Relaxed structures from a DFT study of Hf on Si's site at the perfect screw dislocation in Si (Fd-3m)

They can include metastable forms and reference structures, such as a clean host or a free molecule. Learned potentials proposed many of the starting structures, and made any amorphous part.

The defect in the dipole's cell (HfSi575, charge +2), relaxed in r2SCAN:
576
Lattice="20.3435 -18.8596 1.9249 19.8426 18.8596 -1.9245 0 0 15.3992" pbc="T T T"
Si 28.895 9.807 -0.951
Si 13.278 8.985 -0.725
Si 26.661 9.063 -0.737
Si 13.274 6.622 -0.644
Si 15.501 9.777 -0.569
Si 24.414 13.011 -0.579
Si 17.764 5.878 -0.468
Si 24.445 5.919 -0.53
Si 19.982 6.683 -0.453
Si 19.975 9.042 -0.502
Si 22.197 9.845 -0.54
Si 15.499 12.137 -0.543
Si 22.191 12.206 -0.491
Si 17.719 12.937 -0.461
Si 17.791 3.521 -0.32
Si 17.701 15.294 -0.327
Si 19.912 16.106 -0.3
Si 13.57 -0.454 0.048
Si 15.736 0.36 -0.027
Si 32.492 0.359 -0.019
Si 39.043 0.384 0.001
Si 19.841 18.458 -0.048
Si 26.676 -0.366 0.06
Si 5.593 0.441 0.08
Si 24.654 -3.508 0.396
Si 13.505 -2.814 0.363
Si 5.485 2.785 0.358
Si 34.536 3.484 0.407
Si 26.87 -2.688 0.536
Si 28.762 0.56 0.478
Si 11.319 -3.705 0.647
Si 32.322 2.681 0.554
Si 7.716 3.509 0.607
Si 11.309 -6.026 0.724
Si 7.709 5.883 0.699
Si 29.152 -6.655 0.82
Si 30.016 6.667 0.86
Si 30.024 9.026 0.93
Si 9.056 -6.692 1.047
Si 9.924 6.653 1.04
Si 9.926 9.017 0.952
Si 31.368 -5.885 1.144
Si 31.382 -3.507 1.232
Si 27.76 6.016 1.184
Si 12.161 9.761 1.165
Si 25.549 9.849 1.234
Si 12.203 2.677 1.346
Si 27.743 3.701 1.267
Si 14.409 5.844 1.325
Si 25.547 12.214 1.296
Si 6.765 -2.665 1.379
Si 16.631 6.645 1.432
Si 23.327 6.706 1.404
Si 16.625 9.005 1.373
Si 23.321 9.065 1.368
Si 18.846 9.807 1.421
Si 14.383 12.91 1.376
Si 4.546 -3.485 1.498
Si 33.607 -2.787 1.517
Si 25.566 2.797 1.549
Si 14.424 3.484 1.486
Si 21.106 5.906 1.48
Si 18.838 12.165 1.461
Si 21.057 12.969 1.456
Si 10.286 -0.551 1.607
Si 18.916 2.737 1.639
Si 21.127 3.548 1.62
Si 21.03 15.325 1.599
Si 23.333 -0.379 1.939
Si 33.547 -0.447 1.888
Si 2.19 0.416 1.903
Si 12.407 0.353 1.886
Si 18.986 0.385 1.912
Si 25.495 0.439 1.881
Si 35.747 0.364 1.937
Si 16.781 -0.431 1.958
Si 6.671 -0.341 2.028
Si 19.153 -16.123 2.185
Si 21.364 -15.309 2.202
Si 21.285 -3.54 2.21
Si 16.834 -2.787 2.189
Si 21.348 -12.952 2.336
Si 19.093 -6.7 2.342
Si 21.311 -5.895 2.35
Si 14.622 -3.59 2.293
Si 23.495 -2.723 2.257
Si 35.669 2.709 2.282
Si 4.359 3.572 2.284
Si 16.888 -12.218 2.382
Si 23.566 -12.149 2.408
Si 16.881 -9.859 2.432
Si 23.567 -9.791 2.439
Si 19.101 -9.058 2.386
Si 14.634 -5.948 2.426
Si 14.668 -13.017 2.48
Si 25.793 -6.629 2.508
Si 10.157 -2.775 2.515
Si 12.417 -9.096 2.631
Si 25.787 -8.984 2.573
Si 12.419 -6.746 2.636
Si 28.044 -3.488 2.566
Si 31.159 3.498 2.586
Si 28.027 -5.857 2.687
Si 8.81 2.865 2.654
Si 31.156 5.859 2.716
Si 8.707 0.56 2.933
Si 28.757 0.608 2.929
Si 28.897 9.83 2.908
Si 7.938 -5.869 3.037
Si 11.057 5.846 3.032
Si 32.513 -6.746 3.068
Si 28.904 2.914 3.119
Si 13.285 8.978 3.131
Si 26.66 9.089 3.146
Si 7.947 -3.5 3.156
Si 30.254 -2.75 3.16
Si 11.058 3.48 3.18
Si 13.284 6.621 3.213
Si 26.656 6.738 3.16
Si 24.438 5.939 3.332
Si 19.971 9.036 3.346
Si 15.505 9.776 3.284
Si 22.194 9.837 3.308
Si 15.502 12.135 3.314
Si 24.411 12.999 3.26
Si 34.724 -3.593 3.436
Si 17.758 5.871 3.381
Si 19.978 6.677 3.395
Si 22.188 12.197 3.356
Si 17.719 12.939 3.395
Si 36.933 -2.785 3.541
Si 3.395 -2.717 3.478
Si 15.565 2.702 3.473
Si 17.783 3.512 3.529
Si 24.449 3.584 3.465
Si 17.7 15.297 3.534
Si 22.242 2.772 3.569
Si 19.908 16.108 3.558
Si 3.23 -0.378 3.824
Si 36.901 -0.433 3.811
Si 26.741 -0.331 3.77
Si 15.613 0.357 3.839
Si 22.283 0.422 3.847
Si 39.095 0.383 3.847
Si 13.386 -0.457 3.935
Si 20.099 -0.4 3.866
Si 5.399 0.433 3.9
Si 32.515 0.364 3.891
Si 19.822 18.456 3.852
Si 22.491 -16.095 4.103
Si 18.038 -15.343 4.147
Si 17.955 -3.568 4.129
Si 20.165 -2.754 4.106
Si 30.395 -0.545 4.12
Si 24.639 -3.489 4.239
Si 13.495 -2.804 4.214
Si 5.467 2.791 4.211
Si 18.014 -12.986 4.287
Si 24.687 -12.934 4.334
Si 20.232 -12.181 4.272
Si 20.225 -9.822 4.312
Si 15.759 -6.725 4.339
Si 22.44 -6.66 4.297
Si 17.977 -5.925 4.261
Si 34.529 3.488 4.264
Si 13.545 -12.239 4.449
Si 15.762 -9.084 4.373
Si 22.446 -9.019 4.351
Si 24.661 -5.852 4.39
Si 26.855 -2.667 4.35
Si 32.31 2.688 4.412
Si 26.909 -12.153 4.503
Si 13.544 -9.886 4.513
Si 26.91 -9.799 4.511
Si 11.262 -3.527 4.463
Si 7.653 3.68 4.494
Si 11.271 -5.902 4.56
Si 7.666 5.998 4.564
Si 29.139 -9.049 4.75
Si 29.148 -6.692 4.668
Si 30.024 6.661 4.704
Si 9.927 9.016 4.803
Si 30.025 9.022 4.776
Si 9.054 -6.667 4.907
Si 9.918 6.66 4.886
Si 31.401 -6.028 4.975
Si 31.422 -3.706 5.011
Si 27.795 5.929 5.041
Si 12.167 9.74 5.03
Si 27.794 3.571 5.128
Si 25.532 9.879 5.092
Si 6.775 -2.698 5.199
Si 12.212 2.648 5.225
Si 14.407 5.835 5.185
Si 16.626 9 5.225
Si 23.314 9.071 5.223
Si 25.532 12.231 5.154
Si 14.382 12.907 5.233
Si 4.552 -3.503 5.335
Si 14.431 3.47 5.347
Si 21.099 5.911 5.333
Si 16.63 6.639 5.284
Si 23.317 6.713 5.262
Si 18.849 9.804 5.272
Si 18.844 12.164 5.312
Si 21.065 12.971 5.305
Si 33.6 -2.814 5.359
Si 25.578 2.799 5.39
Si 21.042 15.329 5.447
Si 8.687 0.53 5.454
Si 18.913 2.739 5.49
Si 21.123 3.554 5.474
Si 33.662 -0.46 5.728
Si 6.568 -0.374 5.733
Si 25.654 0.452 5.691
Si 16.794 -0.43 5.769
Si 23.446 -0.368 5.778
Si 2.187 0.411 5.816
Si 18.989 0.387 5.753
Si 35.825 0.354 5.782
Si 12.3 0.323 5.88
Si 19.169 -16.125 6.037
Si 16.833 -2.783 6.034
Si 21.378 -15.317 6.052
Si 14.621 -3.591 6.14
Si 21.29 -3.53 6.063
Si 23.503 -2.714 6.11
Si 35.677 2.696 6.124
Si 4.353 3.568 6.143
Si 21.355 -12.96 6.186
Si 16.889 -12.214 6.235
Si 19.103 -9.053 6.239
Si 19.096 -6.694 6.195
Si 21.314 -5.888 6.201
Si 14.668 -13.014 6.338
Si 23.573 -12.159 6.258
Si 16.883 -9.854 6.285
Si 23.565 -9.803 6.288
Si 25.783 -6.662 6.347
Si 14.637 -5.948 6.268
Si 25.79 -9.023 6.415
Si 12.413 -6.73 6.44
Si 28.003 -3.52 6.374
Si 8.818 2.754 6.362
Si 31.141 3.486 6.446
Si 12.414 -9.087 6.456
Si 28.007 -5.883 6.522
Si 10.167 -2.884 6.508
Si 30.383 -0.599 6.604
Si 31.146 5.854 6.568
Si 30.256 -2.91 6.841
Si 10.265 -0.578 6.784
Si 28.897 9.816 6.755
Si 32.523 -6.779 6.937
Si 7.922 -5.863 6.898
Si 11.04 5.845 6.878
Si 7.918 -3.497 7.036
Si 28.916 2.807 7.036
Si 11.027 3.477 7.004
Si 26.655 6.742 6.973
Si 13.28 8.974 6.997
Si 26.658 9.087 6.975
Si 13.275 6.614 7.069
Si 15.502 9.771 7.135
Si 24.415 13.01 7.126
Si 17.763 5.879 7.235
Si 24.444 5.934 7.178
Si 19.974 9.043 7.201
Si 22.196 9.846 7.163
Si 15.502 12.13 7.164
Si 22.191 12.206 7.212
Si 17.72 12.934 7.243
Si 34.717 -3.595 7.285
Si 3.417 -2.721 7.322
Si 15.582 2.708 7.333
Si 24.462 3.578 7.314
Si 19.982 6.684 7.25
Si 36.919 -2.785 7.399
Si 22.252 2.771 7.415
Si 17.792 3.523 7.384
Si 17.701 15.29 7.378
Si 19.911 16.105 7.402
Si 32.382 0.286 7.604
Si 3.37 -0.378 7.685
Si 20.115 -0.396 7.713
Si 26.674 -0.373 7.702
Si 36.821 -0.44 7.724
Si 15.737 0.364 7.678
Si 22.332 0.42 7.684
Si 39.023 0.376 7.728
Si 19.84 18.456 7.664
Si 13.571 -0.451 7.751
Si 5.595 0.439 7.783
Si 28.788 0.57 7.821
Si 22.484 -16.095 7.97
Si 18.041 -15.345 7.993
Si 17.955 -3.56 7.979
Si 20.169 -2.75 7.959
Si 18.016 -12.989 8.135
Si 20.232 -12.184 8.119
Si 22.438 -6.666 8.146
Si 17.974 -5.92 8.113
Si 24.642 -3.508 8.082
Si 13.507 -2.812 8.065
Si 5.485 2.784 8.06
Si 34.519 3.454 8.102
Si 24.685 -12.937 8.196
Si 20.225 -9.826 8.161
Si 15.758 -9.082 8.225
Si 22.445 -9.024 8.199
Si 15.753 -6.722 8.191
Si 24.658 -5.867 8.231
Si 26.859 -2.702 8.202
Si 32.304 2.624 8.227
Si 13.533 -12.23 8.3
Si 11.321 -3.702 8.349
Si 7.716 3.509 8.309
Si 26.9 -12.139 8.402
Si 13.531 -9.865 8.36
Si 26.902 -9.792 8.388
Si 11.311 -6.021 8.426
Si 7.709 5.884 8.401
Si 29.133 -6.694 8.511
Si 29.136 -9.052 8.602
Si 30.028 6.666 8.56
Si 30.029 9.026 8.631
Si 9.923 6.653 8.743
Si 9.924 9.017 8.656
Si 9.058 -6.685 8.75
Si 31.376 -6.008 8.808
Si 31.434 -3.678 8.775
Si 27.777 3.69 8.941
Si 27.776 6.009 8.876
Si 12.154 9.773 8.883
Si 25.55 9.852 8.948
Si 12.202 2.679 9.048
Si 14.407 5.847 9.037
Si 25.547 12.216 9.004
Si 6.766 -2.665 9.08
Si 16.63 6.646 9.135
Si 23.327 6.709 9.112
Si 16.625 9.005 9.078
Si 23.321 9.068 9.073
Si 18.846 9.807 9.124
Si 14.379 12.914 9.076
Si 4.547 -3.486 9.2
Si 33.584 -2.805 9.205
Si 25.598 2.81 9.242
Si 14.422 3.487 9.192
Si 21.107 5.907 9.183
Si 18.839 12.165 9.164
Si 21.057 12.969 9.157
Si 10.285 -0.55 9.306
Si 18.921 2.738 9.342
Si 21.133 3.548 9.325
Si 21.03 15.324 9.3
Si 33.313 -0.485 9.642
Si 2.189 0.415 9.608
Si 12.404 0.354 9.585
Si 18.995 0.386 9.618
Si 25.635 0.459 9.595
Si 16.787 -0.429 9.66
Si 23.437 -0.364 9.667
Si 6.676 -0.34 9.729
Si 35.585 0.321 9.653
Si 19.144 -16.131 9.898
Si 21.357 -15.315 9.909
Si 21.3 -3.532 9.915
Si 16.837 -2.785 9.892
Si 21.341 -12.959 10.04
Si 19.097 -6.699 10.043
Si 14.624 -3.589 9.995
Si 23.52 -2.717 9.96
Si 35.62 2.67 9.992
Si 4.36 3.574 9.986
Si 16.88 -12.229 10.082
Si 23.56 -12.157 10.11
Si 16.879 -9.866 10.133
Si 23.56 -9.8 10.139
Si 19.101 -9.06 10.087
Si 14.636 -5.946 10.127
Si 21.318 -5.891 10.051
Si 14.658 -13.037 10.177
Si 25.777 -6.646 10.198
Si 28.04 -3.53 10.205
Si 10.156 -2.774 10.216
Si 29.074 0.544 10.243
Si 12.42 -9.094 10.333
Si 25.778 -8.998 10.27
Si 12.421 -6.745 10.338
Si 31.176 3.46 10.275
Si 28.007 -5.889 10.375
Si 8.812 2.868 10.355
Si 31.159 5.829 10.411
Si 30.297 -2.794 10.535
Si 8.71 0.562 10.633
Si 28.899 9.822 10.61
Si 7.939 -5.868 10.741
Si 11.057 5.851 10.735
Si 32.501 -6.728 10.79
Si 28.933 2.822 10.761
Si 13.276 9.001 10.847
Si 26.669 9.065 10.85
Si 7.948 -3.499 10.858
Si 11.058 3.484 10.882
Si 13.28 6.637 10.922
Si 26.674 6.704 10.866
Si 24.447 5.929 11.032
Si 19.971 9.037 11.047
Si 15.502 9.783 10.986
Si 22.194 9.839 11.01
Si 15.497 12.142 11.014
Si 24.411 13.001 10.964
Si 34.712 -3.59 11.129
Si 17.757 5.872 11.082
Si 19.977 6.678 11.096
Si 22.189 12.198 11.058
Si 17.716 12.942 11.094
Si 36.921 -2.784 11.24
Si 3.396 -2.716 11.179
Si 15.564 2.7 11.172
Si 17.781 3.513 11.228
Si 24.469 3.573 11.165
Si 17.695 15.3 11.229
Si 22.257 2.768 11.269
Si 19.905 16.109 11.256
Si 3.239 -0.376 11.522
Si 36.843 -0.431 11.493
Si 26.894 -0.331 11.518
Si 15.607 0.355 11.535
Si 22.318 0.417 11.548
Si 39.057 0.381 11.537
Si 19.824 18.46 11.528
Si 13.381 -0.459 11.632
Si 20.122 -0.402 11.564
Si 5.406 0.437 11.599
Si 32.026 0.165 11.679
Si 22.492 -16.094 11.806
Si 17.96 -3.57 11.829
Si 20.173 -2.756 11.808
Si 18 -15.367 11.851
Si 24.65 -3.498 11.946
Si 13.492 -2.805 11.913
Si 5.473 2.796 11.911
Si 17.995 -13.006 11.99
Si 24.689 -12.931 12.036
Si 20.218 -12.192 11.974
Si 20.219 -9.83 12.014
Si 15.76 -6.73 12.039
Si 22.442 -6.661 11.999
Si 17.978 -5.928 11.962
Si 26.887 -2.68 12.025
Si 34.446 3.419 11.967
Si 13.541 -12.255 12.147
Si 15.759 -9.091 12.073
Si 22.443 -9.023 12.052
Si 24.67 -5.86 12.091
Si 32.218 2.553 12.133
Si 26.911 -12.145 12.204
Si 13.542 -9.898 12.213
Si 26.912 -9.789 12.212
Si 11.259 -3.529 12.163
Hf 29.553 -1.052 12.217
Si 7.657 3.687 12.194
Si 11.27 -5.905 12.261
Si 7.67 6.007 12.264
Si 29.14 -6.672 12.359
Si 30.026 6.631 12.402
Si 29.142 -9.034 12.451
Si 9.929 9.036 12.504
Si 30.022 8.999 12.473
Si 9.054 -6.673 12.607
Si 9.921 6.675 12.587
Si 31.358 -5.912 12.661
Si 31.382 -3.548 12.662
Si 27.815 5.841 12.735
Si 12.149 9.812 12.729
Si 27.836 3.45 12.838
Si 25.536 9.87 12.788
Si 6.775 -2.696 12.899
Si 12.212 2.648 12.924
Si 14.408 5.834 12.882
Si 16.626 9.003 12.924
Si 23.316 9.066 12.921
Si 25.533 12.225 12.853
Si 14.375 12.927 12.927
Si 4.553 -3.501 13.036
Si 33.597 -2.773 13.047
Si 14.43 3.469 13.044
Si 21.1 5.909 13.029
Si 16.629 6.641 12.983
Si 23.32 6.707 12.959
Si 18.848 9.807 12.971
Si 18.843 12.167 13.009
Si 21.064 12.973 13.004
Si 25.592 2.766 13.089
Si 21.042 15.332 13.144
Si 8.689 0.532 13.154
Si 18.912 2.738 13.184
Si 21.123 3.552 13.167
Si 6.57 -0.372 13.433
Si 33.563 -0.415 13.374
Si 18.979 0.384 13.435
Si 25.696 0.423 13.411
Si 16.787 -0.435 13.458
Si 23.467 -0.379 13.486
Si 2.189 0.415 13.503
Si 35.759 0.358 13.458
Si 12.299 0.323 13.578
Si 19.157 -16.128 13.733
Si 21.371 -15.317 13.75
Si 16.829 -2.788 13.729
Si 14.617 -3.596 13.838
Si 21.297 -3.537 13.763
Si 23.517 -2.722 13.819
Si 35.66 2.699 13.817
Si 4.357 3.574 13.84
Si 21.354 -12.958 13.885
Si 16.859 -12.243 13.936
Si 19.093 -9.065 13.939
Si 19.092 -6.703 13.895
Si 21.313 -5.895 13.903
Si 14.632 -13.065 14.039
Si 23.575 -12.152 13.958
Si 16.869 -9.876 13.985
Si 23.573 -9.793 13.989
Si 14.633 -5.954 13.967
Si 25.802 -9.005 14.118
Si 12.409 -6.739 14.138
Si 25.8 -6.637 14.056
Si 28.044 -3.461 14.099
Si 8.82 2.756 14.061
Si 12.409 -9.1 14.154
Si 28.032 -5.846 14.222
Si 10.165 -2.885 14.207
Si 31.11 3.453 14.16
Si 31.131 5.827 14.277
Si 10.265 -0.578 14.484
Si 32.487 -6.676 14.64
Si 7.921 -5.865 14.597
Si 30.29 -2.767 14.592
Si 30.43 -0.397 14.642
Si 11.041 5.848 14.573
Si 7.917 -3.499 14.735
Si 11.028 3.479 14.702
Si 26.663 6.71 14.654
Si 28.911 2.736 14.829
Si 34.705 -3.578 14.975
Si 3.416 -2.718 15.02
Si 15.582 2.703 15.027
Si 24.459 3.562 15.006
Si 36.916 -2.778 15.094
Si 22.243 2.766 15.108
Si 3.368 -0.375 15.378
Si 20.083 -0.404 15.393
Si 36.847 -0.428 15.369
Si 22.288 0.413 15.356
Si 22.487 -16.091 15.663
Si 18.028 -15.345 15.687
Si 17.948 -3.567 15.674
Si 20.161 -2.757 15.652
Si 18.011 -12.99 15.832
Si 20.229 -12.184 15.816
Si 22.441 -6.666 15.848
Si 17.967 -5.926 15.81
Si 24.691 -12.929 15.894
Si 20.225 -9.827 15.86
Si 15.751 -9.091 15.923
Si 22.446 -9.023 15.898
Si 15.748 -6.73 15.889
Si 24.663 -5.864 15.94
Si 13.518 -12.248 16.001
Si 26.906 -12.127 16.101
Si 13.524 -9.879 16.059
Si 26.912 -9.775 16.09
Si 29.145 -9.024 16.302
